Calculated properties

Ba2ZrPbO6 (barium zirconium lead oxide) (P4/mmm) / SevenNet-l3i5 (machine-learned potential) / volume 15.9 A^3/atom